Q: What does RPBE on r²SCAN+rVV10 geometries give for one Ni atom on free-standing monolayer 1H-WS2 with O in place of one S of the upper face (remark: not checked against measurements)?
A: The top-to-bottom penetration barrier (Eb) from the as-landed adsorbed state is 4.35 eV and the activation energy for passing through the sheet from below, starting from the landing site is 4.89 eV.

Q: What does rev-vdW-DF2 on r²SCAN+rVV10 geometries give for one Fe atom on free-standing graphene with a single C vacancy whose 3 rim atoms are replaced by N (remark: not checked against measurements; leaving the opening costs more)?
A: The Eb for penetration through the sheet, from the landing site is 1.63 eV.

Q: What does HSE06+rVV10 on r²SCAN+rVV10 geometries give for one Ir atom on free-standing pristine monolayer 1H-WSe2 (remark: not checked against measurements; a trap on the path costs more to leave)?
A: The Eb for penetration through the sheet, from the landing site is 1.37 eV.

Task: estimate the r²SCAN+rVV10 result for one tantalum atom on an unsupported 1H-MoS2 monolayer with two neighbouring sulfur vacancies on the upper side (remark: not checked against measurements; from below, a trap on the path costs more to leave; leaving the opening costs more).
Answer: top-to-bottom penetration barrier (Eb) from the as-landed adsorbed state 3.11 eV and activation energy for passing through the sheet from below, starting from the landing site 0.20 eV

Task: estimate the r²SCAN+rVV10 on rev-vdW-DF2 geometries result for one Zr atom on free-standing monolayer 1H-TaS2 with one S vacancy in the upper face (remark: not checked against measurements; noisy, as this method makes the sheet falsely magnetic).
Answer: top-to-bottom penetration barrier (Eb) from the as-landed adsorbed state 2.22 eV and activation energy for passing through the sheet from below, starting from the landing site 2.11 eV

Q: What does r²SCAN+rVV10 give for one Ga atom on free-standing monolayer 1T-HfS2 with two S vacancies, one in each face and as close as they can be (remark: not checked against measurements; may not be converged; assumes that the spin changes freely)?
A: The Eb for penetration through the sheet, from the landing site is 0.25 eV.

Task: estimate the r²SCAN+rVV10 result for one cesium atom on free-standing monolayer 1H-WSe2 with one tungsten vacancy (remark: not checked against measurements).
Answer: top-to-bottom penetration barrier (Eb) from the as-landed adsorbed state 5.08 eV and activation energy for passing through the sheet from below, starting from the landing site 5.08 eV

Q: What does rev-vdW-DF2 on r²SCAN+rVV10 geometries give for lone titanium adatom on suspended monolayer graphene with a subnanometre one-ring pore (six C atoms removed) whose 6 edge atoms are each capped by one fluorine atom (remark: not checked against measurements; a trap on the path costs more to leave)?
A: The Eb for penetration through the sheet, from the landing site is 0.44 eV.

Task: estimate the RPBE on r²SCAN+rVV10 geometries result for one Cr atom on substrate-free monolayer 1H-MoSe2 with a Mo-centred vacancy complex that includes all six Se neighbours, three from each face (remark: not checked against measurements; the empty opening is metastable; a trap on the path costs more to leave; assumes that the spin changes freely; leaving the opening costs more).
Answer: Eb for penetration through the sheet, from the landing site 0.04 eV

Task: estimate the r²SCAN+rVV10 result for single Co atom on freestanding 1T-PtSe2 monolayer with two Se vacancies at nearest sites on opposite faces (remark: not checked against measurements; leaving the opening costs more).
Answer: Eb for penetration through the sheet, from the landing site 0.86 eV

Task: estimate the rev-vdW-DF2 on r²SCAN+rVV10 geometries result for single Ga atom on freestanding pristine monolayer 1T-PtS2 (remark: not checked against measurements; a trap on the path costs more to leave).
Answer: Eb for penetration through the sheet, from the landing site 2.76 eV

Q: What does RPBE on r²SCAN+rVV10 geometries give for one gold atom on free-standing monolayer 1H-MoSe2 with one molybdenum vacancy (remark: not checked against measurements; leaving the opening costs more)?
A: The Eb for penetration through the sheet, from the landing site is 0.01 eV.